YScAlN3 (P3m1, #156) by PET-MAD-S 1.6 (machine-learned potential) → energy of formation -1.7 eV/atom
BaSr3O4 (Pm-3m, #221) by PBEsol (remark: doubtful) → highest zone-centre vibration of the computed cell 291.4 cm⁻¹, energy of mixing from SrO and BaO in the Fm-3m structure 35.31 meV/atom